Calculated properties

Q: What does r2SCAN meta-GGA give for ThMnAl in Imma?
A: The net moment is 0.00 μB/atom.

Task: estimate the r2SCAN meta-GGA result for KNdRu4As4 in C2/m (remark: 4f moments left out).
Answer: net moment 0.00 μB/atom